DFT results

crystal & symmetry & system & functional & remark & maximum stable charge [e] & lowest stable charge state [e] \\
\hline
m-hafnium oxide & - & (Nb_Hf–In_Hf) defect complex & HSE06 & shallow levels aren't counted & 1 & -2 \\
4H-silicon carbide & P6_3mc & (O_i–Ti_Si) defect complex & HSE06 & shallow levels aren't counted & 1 & -2 \\